When the reaction C4H10N* → C4H9N + H* at a full inhibitor layer of butylamine (bound by BuNH2 → C4H10N* + ½ H2; 5.6 per nm²) on TiN (100), bare (simulation cell cross-section 1.78 nm²) is calculated with rev-vdW-DF2//r2SCAN+rVV10 (remark: r2SCAN+rVV10 missed its lab check on layers' densities and losses), the activation energy is 1.07 eV, the reaction energy with products adsorbed is 1.04 eV, the reaction energy to the separated products is 2.20 eV and the byproduct desorption energy, E_des is 1.17 eV.